DFT results

PBEsol run on In2CH2 in I-4m2 finished: energy of formation = 0.71 eV/atom